First-principles data

r2SCAN, from the optical spectrum run on GaMg2Pd2 (#71) finished: plasma frequency ωp of the free electrons = 6.84 eV
r2SCAN+rVV10 run on In2ScSe4 (#166) finished: majority-minus-minority spin polarisation of the current = 0.00 %, r.m.s. velocity on the Fermi surface = 3.30 10⁵ m/s, smallest principal plasma frequency = 2.34 eV, product of bulk resistivity and electron mean free path = 31.0 10⁻¹⁶ Ω m², minimum ρλ over the transport axes = 29.1 10⁻¹⁶ Ω m², resistivity × electron MFP, worst axis = 35.3 10⁻¹⁶ Ω m²